Calculated properties

Task: estimate the harmonic transition-state theory on r2SCAN+rVV10//rev-vdW-DF2 result for Ru(acac)3* → Ru(acac)2* + acac* on B-precovered Ru(10-15) (10.6 B/nm²) (1.69 nm² cell, acac: acetylacetonate) (remark: the same calculation in rev-vdW-DF2 missed its lab check on clean surfaces' barriers; the surface itself rearranges; the program warned about an electronic state; the search may have missed a lower arrangement of the layer; DFT didn't follow the whole path; may be too fast, as any rise to the separated fragments isn't counted).
Answer: log10 of the forward rate constant in s⁻¹ at 200 °C 6.4, log10 of the forward rate constant in s⁻¹ at 300 °C 7.7 and log10 of the forward rate constant in s⁻¹ at 400 °C 8.7

Task: estimate the harmonic transition-state theory on r2SCAN+rVV10//rev-vdW-DF2 result for the reaction CHCHCH* → C2H2* + CH* on Rh(100) (remark: the same calculation in rev-vdW-DF2 missed its lab check on barriers).
Answer: log10 of the forward rate constant in s⁻¹ at 200 °C 4.9, log10 of the forward rate constant in s⁻¹ at 300 °C 6.4, log10 of the forward rate constant in s⁻¹ at 400 °C 7.4 and base-10 logarithm of the per-site reverse rate constant in s⁻¹ at 300 °C and unit coverages -1.7

Task: estimate the harmonic transition-state theory on RPBE//rev-vdW-DF2 result for the reaction H2O* + Cl* → HCl* + OH* on Mo(110) precovered with 8.9 Cl per nm² (1.12 nm² cell) (remark: the layer rearranges into a higher form than its reference, and a lower one may exist).
Answer: log10 of the forward rate constant in site⁻¹ s⁻¹ at 200 °C and unit coverages 1.3, log10 of the forward rate constant in site⁻¹ s⁻¹ at 300 °C and unit coverages 2.7, log10 of the forward rate constant in site⁻¹ s⁻¹ at 400 °C and unit coverages 3.6 and base-10 logarithm of the per-site reverse rate constant in s⁻¹ at 300 °C and unit coverages 1.1

Q: What does harmonic transition-state theory on optB88-vdW//rev-vdW-DF2 give for the reaction Ir(cyclo[CCH2CH2CHCHCH2CH2CH])(MeCp)* → Ir(MeCp)* + cyclo[CCH2CH2CHCHCH2CH2CH]* on Ir(111) precovered with 5.0 O per nm² (1.61 nm² cell) (remark: the same calculation in rev-vdW-DF2 missed its lab check on clean surfaces' barriers; an adsorbate's ring lies on the surface, and has nearly left its metal; only an estimate, as no saddle converged)?
A: The log10 of the forward rate constant in s⁻¹ at 200 °C is -8.2, the log10 of the forward rate constant in s⁻¹ at 300 °C is -4.4 and the log10 of the forward rate constant in s⁻¹ at 400 °C is -1.8.